DFT results

According to DFT-PBEsol, trigonal Cu2Al3 in #164 has a volume of 14.5 Å³/atom. According to DFT-PBEsol, rhombohedral LiSmSe2 in #166 has a volume of 23.1 Å³/atom. According to SOGGA11, tetragonal NiPdB in #127 (1 + 1 superlattice) has a volume of 10.8 Å³/atom. According to DFT-PBEsol, FeNi5 in Cmmm has a volume of 10.5 Å³/atom. At the rVV10 level, trigonal ordered Hf0.5Ti0.5S2 in #164 (2 + 2 superlattice) shows a volume of 21.2 Å³/atom. At the PET-OMAD-S (machine-learned potential) level, monoclinic Nb3V3Ru2 in #12 (2 + 2 superlattice) shows a volume of 14.7 Å³/atom. At the DFT-r2SCAN level, rhombohedral CeSnO4 in #166 (2 + 2 superlattice) shows a volume of 12.2 Å³/atom. According to DFT-HSE06, triclinic Zn2SiGeP2Sb2 in #1 (2 + 2 superlattice) has a volume of 23.4 Å³/atom.